Calculated properties

Sn2GeSeTe2 (space group P3m1) (-1% biaxial strain in the (0001) plane) was studied in PET-MAD-S 1.6 (machine-learned potential), where its elastic strain energy equals 0.971 meV/atom and its ⟨σ_∥⟩ (tension positive) equals -0.518 GPa. Within HSEsol, Sr2OsRhO6 (space group R-3) is found to have a calculated VBM–CBM gap of 1.33 eV. Within DFT-HSE06, WPt7 (space group Fm-3m) (remark: doubtful) is found to have an electronic DOS in a window of about ±0.2 eV centered on the Fermi energy of 0.711 states/eV per atom. HfAuZn4 (space group F-43m) was studied in SG4, where its electronic DOS in a window of about ±0.2 eV centered on the Fermi energy equals 0.815 states/eV per atom.